First-principles data

compound & symmetry & case & method & remark & result \\
\hline
α-aluminium oxide & R-3c, rhombohedral & Ge_{Al} center, charge state -1 & PBEsol (partly with r2SCAN force constants) + T-matrix & not checked against measurements; the defect's scattering is probably a little low; a weak resonance can come from the cell's size & ν_res for phonon scattering 3.9 THz \\
the reaction Ti(cyclo[CCHCHCHCH])(N(CH3)2)3* → Ti(N(CH3)2)3* + cyclo[CCHCHCHCH]* on Si-terminated C49-TiSi2(021) (axes a < c < b) & - & - & optB88-vdW//rev-vdW-DF2 & this method puts whole depositions too far uphill & surface reaction energy ΔE, each adsorbate in its own cell -0.19 eV \\